Simulation summary

BiZnSbO (space group #129) by r²SCAN -> electronic density of states near the Fermi level (within about 0.2 eV) 0.169 states/eV per atom
CrB-type manganese monoboride, +2% biaxial strain in the (001) plane by HISS -> electronic density of states near the Fermi level (within about 0.2 eV) 0.240 states/eV per atom, spin polarization near EF -22.77 %, maximum local spin moment 2.990 μ_B
Ru3Pt (space group #44) by PBEsol -> electronic density of states near the Fermi level (within about 0.2 eV) 1.062 states/eV per atom, average vF 3.943 10⁵ m/s, shear modulus (VRH average) 155.7 GPa, modulus of elasticity (Hill average) 404.0 GPa, Voigt-Reuss-Hill Poisson ratio ν_VRH 0.298, longitudinal wave speed cL in a polycrystal 5.990 km/s
CoNiAl2 (space group #51), +2% biaxial strain in the (010) plane, other dimensions held by vdW-DF-cx -> electronic density of states near the Fermi level (within about 0.2 eV) 0.546 states/eV per atom